Computed values

Crystal & Space group & System & Functional & Result \\
\hline
LaYTe$_6$ & Amm2, orthorhombic & +1.6% (001) biaxial strain & PBE+D3(BJ) & elastic strain energy 6.549 meV per atom; ⟨σ$_∥$⟩ (tension positive) 2.142 GPa \\
TaVO5 & P21/m & -0.5% uniaxial strain along [100] & PET-OMat-S (machine-learned potential) & elastic strain energy 0.148 meV per atom; σ (uniaxial, tension positive) -0.766 GPa \\
GeO2 & Pccn & +4.5% biaxial strain in the (001) plane & rigid-ion Morse (force field) & elastic strain energy 30.13 meV per atom; ⟨σ$_∥$⟩ (tension positive) 6.985 GPa \\
W$_2$Mo & Fmmm, orthorhombic & -0.75% strain applied along the [010] axis & PET-MAD-S 1.6 (machine-learned potential) & elastic strain energy 0.830 meV per atom; σ (uniaxial, tension positive) -2.242 GPa \\
MgCrPBr & Pmm2, orthorhombic & [010], [001] shear strain component = +4.5% & PET-OMat-S (machine-learned potential) & elastic strain energy 2.198 meV per atom; shear component of the stress tensor 0.608 GPa \\
FePd2Pt & Pmmm & +1.6% uniaxial strain along [010], other dimensions held & EAM (force field) & elastic strain energy 3.159 meV per atom; σ (uniaxial, tension positive) 4.507 GPa \\
ordered In$_{0.125}$Ga$_{0.5}$Al$_{0.375}$Sb & R3m, rhombohedral & +2.4% (10$\bar{1}$0) biaxial strain & PET-MAD-S 1.6 (machine-learned potential) & elastic strain energy 10.26 meV per atom; ⟨σ$_∥$⟩ (tension positive) 2.214 GPa \\
GeSi$_2$O$_6$ & C222, orthorhombic & +1% strain applied along the [100] axis & MACE-MPA-0 (machine-learned potential) & elastic strain energy 0.585 meV per atom; σ (uniaxial, tension positive) 1.271 GPa \\
ordered CdS$_{0.4}$Se$_{0.6}$ & C2/m, monoclinic & [100], [010] shear strain component = +2.25% & r²SCAN & elastic strain energy 1.289 meV per atom; shear component of the stress tensor 0.836 GPa \\
ordered Sn$_{0.5}$Ge$_{0.5}$O$_2$ & Cmmm, orthorhombic & +1.5% strain applied along the [100] axis & rigid-ion Morse (force field) & elastic strain energy 2.723 meV per atom; σ (uniaxial, tension positive) 5.404 GPa \\
HfSn$_3$S$_7$Se & Pm, monoclinic & -1% strain applied along the [100] axis & SevenNet-0+D3(BJ) (machine-learned potential) & elastic strain energy 0.600 meV per atom; σ (uniaxial, tension positive) -0.858 GPa \\
ordered Si$_{0.5}$Ge$_{0.5}$ & R$\bar{3}$m, rhombohedral & +1% (0001) biaxial strain, out-of-plane dimension fixed & PET-MAD-S 1.6 (machine-learned potential) & elastic strain energy 2.557 meV per atom; ⟨σ$_∥$⟩ (tension positive) 1.872 GPa \\